* cubic potassium tantalum oxide in Pm$\bar{3}$m, cubic perovskite, uniaxial tensile stress along [111], all other stress components zero: r²SCAN (remark: not checked against measurements; run without spin, though a magnetic state lies lower at the highest stress; in r2SCAN an instability sets in before the peak) ε$_{eng}$ at peak tensile stress 50 %
* hexagonal IrAl$_3$ in P6$_3$/mmc, Na$_3$As prototype, [10$\bar{1}$0] tensile loading, all other stresses zero: r²SCAN (remark: not checked against measurements) ε$_{eng}$ at peak tensile stress 12.5 %
* cubic gallium(III) antimonide in F$\bar{4}$3m, under [100] uniaxial tensile stress: r²SCAN (remark: not checked against measurements) ε$_{eng}$ at peak tensile stress 27.5 %
* trigonal tin(IV) sulfide in P$\bar{3}$m1, 1T, tensile strain along [2$\bar{1}$$\bar{1}$0] with all other stresses allowed to relax: r²SCAN+rVV10 (remark: not checked against measurements; in r2SCAN+rVV10 an instability sets in before the peak) ε$_{eng}$ at peak tensile stress 30 %